Calculated properties

[r2SCAN on r2SCAN+rVV10 geometries] bare Cu(111), surface Cu atom (bonded to 9 Cu, and to O of the adsorbate; 0.2 Å above the adsorbate-free surface's top heavy atom) beside intact adsorbed AlMe2(OiPr), coverage 0.67 per nm²: Bader charge of Cu (ground state) = 0.20 e, Bader charge of Cu (with the core hole, counting its charge) = 0.70 e
[r2SCAN+rVV10] Hf0.25Zr0.75O2 (Pca2₁) doped with Ti at 6.25% of the cation sublattice, stress-free, one quasi-random Zr23Hf7Ti2O64 cell, uniform polarization reversal with the polar and spacer layers swapping roles (remark: not checked against measurements; another path to the same state is lower): switching barrier = 78.4 meV per formula unit
[RPBE//r2SCAN+rVV10] initially bare GaN(10-10) surface at HBr coverage of 3.0 nm⁻², removal of one surface atom as GaBr3(g), 0.99 nm² cell (remark: not checked against measurements; an upper bound): removal energy (at the easiest site found, with any ligands taken from the surface) = 6.08 eV
[r²SCAN] non-crystalline Ga2O3, Ga atom (neighbours O at 1.83, 1.92 and 1.96 Å; H at 1.51 Å; nearest metal Ga at 2.85 Å; 1.51 Å from the defect) at interstitial H (charge -1; as H on metal; nearest metals Ga at 1.5 Å, Ga at 2.4 Å, Ga at 3.1 Å, Ga at 3.2 Å and Ga at 3.3 Å) (remark: such values missed their lab check; a learned potential made the glass; usually not the lowest form at this charge; the sign means little, as η is near 1): quadrupole coupling C_Q of ⁷¹Ga = -38.7 MHz, field-gradient asymmetry η = 0.98
[HSE06 ΔSCF on r2SCAN+rVV10 geometries] hydroxylated m-HfO2(-111) slab with 2.3 singly coordinated and 2.3 bridge-bonded OH groups per nm² of surface, O atom (bonded to S, and to Hf of the surface; one of 2 alike) of intact adsorbed SO2, coverage 0.76 per nm² (remark: its lab check passed, but had no case like this): core-level O 1s binding energy (from the vacuum level of the adsorbate-free surface, calibrated to one measured line) = 536.78 eV, core-level O 1s binding-energy shift (relative to the substrate's own line) = 1.59 eV
[PBE0-D3(BJ)] gas-phase reaction MoCl4(NCMe)2 + SiH4 → MoHCl3(NCMe)2 + SiH3Cl, NCMe: acetonitrile (remark: not checked against measurements): reaction entropy at 298 K and 1 bar = 32 J/(mol K)
[r²SCAN] NbP (I41md), free-standing 0.66 nm thick (112) film, 6 atomic layers, unlike faces with the top one Nb-terminated, with 3.4 N atoms/nm² adsorbed in an ordered layer on the top face (remark: not checked against measurements; magnetic here, unlike the bulk, perhaps spuriously): adsorption energy per N atom (against ½ N2, negative if bound, without zero-point energy) = -0.93 eV
[ωB97M-V//ωB97X-D3(BJ)] gas-phase ligand exchange between SiHCl2CH3 and Al(CH3)3 to form SiHCl(CH3)2 and Al(CH3)2Cl (remark: not checked against measurements): activation enthalpy at 298 K (from separated reactants, singlet path) = 65.5 kJ/mol
[a mean-field microkinetic model on r2SCAN+rVV10//rev-vdW-DF2 (worse than guessing on published processes)] thermal Ni ALD on Ni(111) using Ni(Me-amd)2 followed by Si2H6, doses: 10 Pa for 2 s then 100 Pa for 10 s, with 5 s purges, Me-amd: N,N'-dimethylacetamidinate (remark: this model missed its lab check; the model has no sink for the precursor's carbon, so any that stays limits growth; no growth of Ni, with solid SiC favoured; that may be false, as this functional puts deposition too far uphill): net Ni growth per cycle (100 °C) = 0.00 atoms/nm², net Ni growth per cycle (200 °C) = 0.00 atoms/nm², net Ni growth per cycle (300 °C) = 0.00 atoms/nm², net Ni growth per cycle (400 °C) = 0.00 atoms/nm²
[r2SCAN+rVV10] Ir(111) with no preadsorbed species, band of the antisymmetric C-H stretch of CH3 bonded to Si (6 modes per cell) at the reacting site before the step Cl* + SiMe3* → SiMe3Cl (earlier: SiMe3Cl dissociates at its bond to Cl), 1.0 nm² cell (remark: not checked against measurements): infrared intensity (per cell, field normal to the surface) = 29 km/mol
[transition-state theory on r2SCAN+rVV10] amorphous TiO2, one triplet O2 molecule, at one cell's bottleneck, centred 1.35 Å from the nearest atom of the undisturbed glass, closest contact O to Ti 2.16 Å (remark: not checked against measurements; a learned potential made the glass; bonds of the glass change; the search can miss sites where the gas takes an electron or reacts; what the saddle joins is unconfirmed; the gas is partly an ion, which semilocal DFT favours; some of the gas's spin passes to the glass; the barrier is only a lower bound for its path; a lower path may be missing; the top is approximate, as no saddle converged; uncertain by an order of magnitude or more; a real film may be far more permeable): log10 of the permeability in mol/(m s Pa) (that cell's, dilute gas, 25 °C) = -73.8, log10 of the permeability in mol/(m s Pa) (that cell's, dilute gas, 200 °C) = -52.4, log10 of the permeability in mol/(m s Pa) (that cell's, dilute gas, 400 °C) = -41.5
[HSE06 ΔSCF on r2SCAN geometries] amorphous gallium zinc oxide with an atomic Ga:Zn ratio of 1:5, Zn atom (neighbours O at 1.80, 1.84 and 2.06 Å; nearest metal Ga at 2.75 Å; 2.06 Å from the defect) at an O vacancy (charge +2; the missing O was bonded to 1 Ga and 3 Zn; nearest metals Ga at 2.0 Å, Zn at 2.1 Å, Zn at 2.6 Å, Zn at 2.7 Å and Ga at 3.2 Å) (remark: not checked against measurements; a learned potential made the glass; without the cell's charged background, about 0.2 eV higher per unit of positive charge): core-level Zn 2p binding-energy shift (relative to its element's mean in the defect-free film) = 1.61 eV
[rev-vdW-DF2] gaseous C12H36ClN2SbSi4 (SMILES C[Si](C)(C)[N]([Sb]([Cl])[N]([Si](C)(C)C)[Si](C)(C)C)[Si](C)(C)C), from the crystal with space group P21/c, 4 formula units per primitive cell: dipole moment = 2.36 D, mean Sb-Cl bond length = 2.441 Å, mean Sb-N bond length = 2.074 Å, mean Si-N bond length = 1.771 Å, mean Si-C bond length = 1.883 Å
[rev-vdW-DF2 with HSE06 band edges] MgZnSe2 (P-4m2), Pd on Zn's site, an ordered alloy, with the pure elements as reservoirs (remark: not checked against measurements): formation energy with Fermi level in mid gap = 2.55 eV, most stable charge with Fermi level in mid gap = 0.00 e
[PBEsol + Landauer transport] Ti substituting for Si at the Σ3 (112)[1-10] symmetric tilt grain boundary in fluorite CoSi2, 0.96 solute atoms per nm² (remark: the same calculation in r2SCAN missed its lab check on pure metals' clean boundaries; may not be converged): specific resistance added to the clean boundary's = 0.13 fΩ m², specific resistance = 1.74 fΩ m², mean electron reflection probability = 58.7 %, Landauer conductance per area = 0.3378 ×10¹⁵ S/m²
[RPBE//rev-vdW-DF2] H2 at Ni-terminated Ni2Si(100) (δ phase, b < a < c axis convention) precovered by 5.7 Cl per nm², 1.05 nm² cell (remark: the same calculation in rev-vdW-DF2 missed its lab check on clean surfaces): adsorption energy (negative if bound) = -0.28 eV, change in adsorption energy from the clean surface (positive if weaker) = 0.09 eV
[r2SCAN+rVV10] hydroxylated α-cristobalite SiO2(101) (single silanols, 4.9 OH/nm²), band of the Si-O stretch of OH bonded to Si and Zr (one mode per cell) at the reacting site after the step Zr-O-H* + Hf(NMe2)4 → Zr-O-Hf(NMe2)3* + HNMe2 (earlier: ZrCl4 binds at O-H and loses Cl as HCl, then H2O replaces the grafted group's Cl with OH, releasing HCl (three times)), 1.6 nm² cell (remark: not checked against measurements; the product may have lower forms): infrared intensity (per cell, field normal to the surface) = 21 km/mol
[ωB97M-V/SMD//B3LYP-D4] HCl-induced splitting of Al(OH)2(H2O)-NH2 (AlN model cluster) at its Al–N bond under aqueous conditions, 3 further explicit waters, etchant at 1 mol/L, its parts already together, a path on which the metal first binds the new group (remark: this method missed its lab check; the metal has fewer neighbors than in many solids, so may react far more easily than its film; the metal may hold too few waters; ωB97M-V's barriers on metals are below measured ones): Gibbs energy barrier at 25 °C (largest rise from the reactants or any minimum reached first) = 43.5 kJ/mol, log10 of the Eyring rate per bond in s⁻¹ (25 °C, 1 mol/L of preassociated etchant) = 5.2
[r2SCAN + transition-state theory] Cl occupying the oxygen site in amorphous 10:1:1 In-Ga-Zn oxide, mean over sites (remark: a learned potential made the glass; not checked against measurements; a lower hop is often missed; one hop doesn't show how mobile it is): log10 of the lowest-barrier hop's rate per second (charge +1, Cl moves to another place, at 100 °C) = -9.8, log10 of the lowest-barrier hop's rate per second (charge +1, Cl moves to another place, at 250 °C) = -3.2, log10 of the lowest-barrier hop's rate per second (charge +1, Cl moves to another place, at 400 °C) = 0.5
[r2SCAN+rVV10] Si(100)-(2×1), with one H on each dimer atom, band of the symmetric C-H stretch of CH3 bonded to C (one mode per cell) at the reacting site after the step Si-H* + Ru(EtCp)(dmpd) → Si-Ru(EtCp)* + Hdmpd (dmpd = 2,4-dimethylpentadienyl), 1.2 nm² cell (remark: the product may have lower forms): mean length of the stretching bonds = 1.094 Å, Cartesian force constant between the bond's two atoms (along the bond) = 29.7 eV/Å²
[HSE06] zinc oxide (ZnO), Ag at the Zn position next to F at the O position, charge +1, spin 1/2, about Cs symmetry, nucleus: Ag with 3 O at 2.05 to 2.14 Å, part of the defect and with the most spin (remark: transition-metal guests' couplings missed their lab check; the orbital term is left out, and may be large): isotropic ¹⁰⁷Ag hyperfine coupling a = 80.3 MHz, axial ¹⁰⁷Ag hyperfine coupling b (A∥ = a + 2b) = 28.0 MHz
[rev-vdW-DF2 on r2SCAN+rVV10 geometries] glassy HfAl2O5, one H2 molecule, at one cell's lowest site, centred 2.29 Å from the nearest atom of the undisturbed glass, closest contact H to O 2.01 Å (remark: not checked against measurements; a learned potential made the glass; for the intact gas, which may also react with the glass): solution energy (from the free gas, negative if bound) = 0.41 eV
[RPBE//rev-vdW-DF2] loss of O from cyclo[CH(O)CHCHCHCHCH](a) to yield C6H6(a) + O(a) on W(110) (remark: not checked against measurements): reaction energy (each species adsorbed separately) = -1.91 eV
[rev-vdW-DF2//r2SCAN+rVV10] bulk InF3 (R-3c), etch reaction InF3(s) + 2 iPrOH(g) → InF(OiPr)2(g) + 2 HF(g) (remark: only r2SCAN+rVV10 has a lab check's verdict): overall reaction energy per atom removed = 3.30 eV